Computed values

Q: What does r2SCAN meta-GGA give for Li segregated at the Σ5 (310)[001] symmetric tilt grain boundary in fcc Cu (substituting on the most compressed Cu site, one solute atom per 0.81 nm²) (remark: this method missed its lab check)?
A: The ΔE_seg (bulk Cu substitutional reference, negative = exothermic segregation) is 0.06 eV.